Calculated properties

We ran r2SCAN on YNiIn (P-62m) and found that its maximum phonon energy is 26 meV.

When 6H-zinc sulfide (P63mc) (calculated at 600 K) is calculated with r2SCAN, the phonon thermal conductivity (κ_ph) is 12 W m⁻¹ K⁻¹, the isotope-pure lattice thermal conductivity (LTC) is 13 W m⁻¹ K⁻¹, the lattice thermal conductivity at a grain size of 100 nm is 5.6 W m⁻¹ K⁻¹, the lattice thermal diffusivity (D_lat) is 6.0 mm²/s, the heat capacity at constant volume (C_v) is 2.06 MJ/(m³ K) and the specific-heat-weighted anharmonic phonon linewidth in percent of frequency is 4.1.

When K4Be3O5 (C2/c) is calculated with r2SCAN, the K RMS displacement per axis at 0 K is 0.061 angstrom, the Be RMS displacement per axis at 0 K is 0.063 angstrom and the O RMS displacement per axis at 0 K is 0.067 angstrom.

We ran r2SCAN with spin–orbit coupling on holes in defect chalcopyrite CdGa2S4 (I-4) and found that its maximum S²σ/τ at room temperature is 26 ×10¹⁰ W/(m K² s), its maximum S²σ/τ at 600 K is 48 ×10¹⁰ W/(m K² s) and its maximum S²σ/τ at 900 K is 57 ×10¹⁰ W/(m K² s).